- Ca2AlNbO6 (R-3): at 0 K, the Pockels tensor maximum clamped Pockels coefficient r^S 0.00 pm/V, maximum ratio of clamped n³r to the dielectric constant in the field direction 0.00 pm/V, n³r^S in the optimum orientation 0.0 pm/V
- Ba4Ti3SnO12 (Cm): at 0 K, r²SCAN+rVV10 maximum clamped Pockels coefficient r^S 90.50 pm/V, n³r^S in the optimum orientation 1091.8 pm/V, maximum ratio of clamped n³r to the dielectric constant in the field direction 8.06 pm/V
- Cs2Ge2Br3Cl3 (P3m1): at 0 K, r²SCAN+rVV10 maximum clamped Pockels coefficient r^S 17.68 pm/V, maximum n³r (clamped) 111.6 pm/V, clamped n³r/ε in the optimal direction (ε parallel to the applied field) 11.74 pm/V
- Be2In2Te5 (C2): at 0 K, r²SCAN maximum clamped Pockels coefficient r^S 7.47 pm/V, n³r^S in the optimum orientation 179.6 pm/V, maximum ratio of clamped n³r to the dielectric constant in the field direction 15.76 pm/V
- Li3Zn4TaSe8 (P-4): at 0 K, r²SCAN maximum clamped Pockels coefficient r^S 4.90 pm/V, maximum n³r (clamped) 67.8 pm/V, maximum ratio of clamped n³r to the dielectric constant in the field direction 6.46 pm/V
- cadmium(II) telluride: at 0 K, r²SCAN maximum clamped Pockels coefficient r^S 6.96 pm/V, maximum n³r (clamped) 143.5 pm/V, clamped n³r/ε in the optimal direction (ε parallel to the applied field) 13.42 pm/V
- AgWO3(OH)·H2O (P21): at 0 K, r²SCAN+rVV10 maximum clamped Pockels coefficient r^S 15.89 pm/V, n³r^S in the optimum orientation 138.5 pm/V, maximum ratio of clamped n³r to the dielectric constant in the field direction 11.73 pm/V
- K2Nb2WO9 (P3m1): at 0 K, r²SCAN maximum clamped Pockels coefficient r^S 43.26 pm/V, n³r^S in the optimum orientation 470.4 pm/V, maximum ratio of clamped n³r to the dielectric constant in the field direction 16.81 pm/V
- Sr3(SeO3)2Cl2 (C2): at 0 K, r²SCAN maximum clamped Pockels coefficient r^S 1.55 pm/V, maximum ratio of clamped n³r to the dielectric constant in the field direction 0.90 pm/V, n³r^S in the optimum orientation 8.5 pm/V
- LiBeB3N4 (R3m): at 0 K, PBE maximum clamped Pockels coefficient r^S 4.46 pm/V, maximum n³r (clamped) 35.2 pm/V, maximum ratio of clamped n³r to the dielectric constant in the field direction 5.84 pm/V
- SrPb(CO3)2 (R3m): at 0 K, r²SCAN maximum clamped Pockels coefficient r^S 6.97 pm/V, maximum n³r (clamped) 48.3 pm/V, clamped n³r/ε in the optimal direction (ε parallel to the applied field) 2.77 pm/V
- YBi(BO3)2 (R32): at 0 K, r²SCAN maximum clamped Pockels coefficient r^S 3.98 pm/V, n³r^S in the optimum orientation 30.2 pm/V, maximum ratio of clamped n³r to the dielectric constant in the field direction 2.15 pm/V
- Sr2SnSe3 (Pnma): at 0 K, the Pockels tensor maximum clamped Pockels coefficient r^S 0.00 pm/V, maximum ratio of clamped n³r to the dielectric constant in the field direction 0.00 pm/V, n³r^S in the optimum orientation 0.0 pm/V
- Sr2SnB6S12 (Cc): at 0 K, r²SCAN maximum clamped Pockels coefficient r^S 13.33 pm/V, n³r^S in the optimum orientation 93.3 pm/V, maximum ratio of clamped n³r to the dielectric constant in the field direction 13.08 pm/V
- rhombohedral lithium metaniobate (R3c): at 0 K, r²SCAN+rVV10 maximum clamped Pockels coefficient r^S 26.48 pm/V, n³r^S in the optimum orientation 282.3 pm/V, maximum ratio of clamped n³r to the dielectric constant in the field direction 11.07 pm/V
- LiBaAgSe2 (P3m1): at 0 K, r²SCAN+rVV10 maximum clamped Pockels coefficient r^S 4.83 pm/V, maximum n³r (clamped) 68.4 pm/V, clamped n³r/ε in the optimal direction (ε parallel to the applied field) 6.01 pm/V
- AuAlGeS4 (I-4): at 0 K, r²SCAN+rVV10 maximum clamped Pockels coefficient r^S 4.76 pm/V, maximum n³r (clamped) 83.1 pm/V, clamped n³r/ε in the optimal direction (ε parallel to the applied field) 7.80 pm/V
- silver monoiodide (P63mc): at 0 K, r²SCAN+rVV10 maximum clamped Pockels coefficient r^S 0.62 pm/V, maximum n³r (clamped) 6.9 pm/V, clamped n³r/ε in the optimal direction (ε parallel to the applied field) 1.19 pm/V
- CaNbO2F3 (Cc): at 0 K, r²SCAN maximum clamped Pockels coefficient r^S 28.37 pm/V, maximum n³r (clamped) 183.5 pm/V, clamped n³r/ε in the optimal direction (ε parallel to the applied field) 4.16 pm/V
- SD-Li2PO2N: at 0 K, r²SCAN maximum clamped Pockels coefficient r^S 0.50 pm/V, n³r^S in the optimum orientation 2.7 pm/V, maximum ratio of clamped n³r to the dielectric constant in the field direction 0.35 pm/V
- silver tetrachloroaluminate (Pc): at 0 K, r²SCAN+rVV10 maximum clamped Pockels coefficient r^S 2.73 pm/V, n³r^S in the optimum orientation 13.3 pm/V, maximum ratio of clamped n³r to the dielectric constant in the field direction 2.86 pm/V
- β-silver tetraiodocadmate (I-4): at 0 K, r²SCAN+rVV10 maximum clamped Pockels coefficient r^S 6.68 pm/V, n³r^S in the optimum orientation 64.8 pm/V, maximum ratio of clamped n³r to the dielectric constant in the field direction 9.66 pm/V
- lithium cyanate (R3m): at 0 K, r²SCAN maximum clamped Pockels coefficient r^S 6.98 pm/V, maximum n³r (clamped) 28.6 pm/V, clamped n³r/ε in the optimal direction (ε parallel to the applied field) 3.88 pm/V
- ThTaN3 (R3c): at 0 K, r²SCAN maximum clamped Pockels coefficient r^S 14.83 pm/V, maximum n³r (clamped) 467.3 pm/V, clamped n³r/ε in the optimal direction (ε parallel to the applied field) 7.06 pm/V
- BaAgPS4 (I-4): at 0 K, r²SCAN maximum clamped Pockels coefficient r^S 4.32 pm/V, n³r^S in the optimum orientation 48.1 pm/V, maximum ratio of clamped n³r to the dielectric constant in the field direction 5.34 pm/V
- Tl3NbO4 (P63): at 0 K, r²SCAN maximum clamped Pockels coefficient r^S 14.62 pm/V, n³r^S in the optimum orientation 140.0 pm/V, maximum ratio of clamped n³r to the dielectric constant in the field direction 6.03 pm/V
- BeVO2(PO4) (P1): at 0 K, r²SCAN maximum clamped Pockels coefficient r^S 8.27 pm/V, n³r^S in the optimum orientation 46.2 pm/V, maximum ratio of clamped n³r to the dielectric constant in the field direction 7.44 pm/V
- LaTiNbO6 (Pna21): at 0 K, r²SCAN maximum clamped Pockels coefficient r^S 65.77 pm/V, n³r^S in the optimum orientation 924.4 pm/V, maximum ratio of clamped n³r to the dielectric constant in the field direction 9.15 pm/V
- ThHf(CN2)N2 (P3m1): at 0 K, r²SCAN maximum clamped Pockels coefficient r^S 11.06 pm/V, n³r^S in the optimum orientation 151.0 pm/V, maximum ratio of clamped n³r to the dielectric constant in the field direction 6.77 pm/V
- SiAsH (P3m1): at 0 K, r²SCAN maximum clamped Pockels coefficient r^S 3.10 pm/V, maximum n³r (clamped) 20.0 pm/V, clamped n³r/ε in the optimal direction (ε parallel to the applied field) 5.73 pm/V
- CsWO3F (Cm): at 0 K, r²SCAN maximum clamped Pockels coefficient r^S 38.32 pm/V, n³r^S in the optimum orientation 297.3 pm/V, maximum ratio of clamped n³r to the dielectric constant in the field direction 16.70 pm/V
- Na2MgSiSe4 (I-42m): at 0 K, r²SCAN+rVV10 maximum clamped Pockels coefficient r^S 2.18 pm/V, maximum n³r (clamped) 23.8 pm/V, clamped n³r/ε in the optimal direction (ε parallel to the applied field) 2.00 pm/V